| compound | system | functional | remark | minimum single-hop activation energy for 2 M–H → H2 (q = 0) [eV] |
|---|---|---|---|---|
| O vacancy holding two H in amorphous InGaZnO4 (cooled at 270 K/ps) | mean over sites | HSE06 | a learned potential made the glass; not checked against measurements; a larger cell would probably lower r2SCAN's barrier at some sites | 1.69 |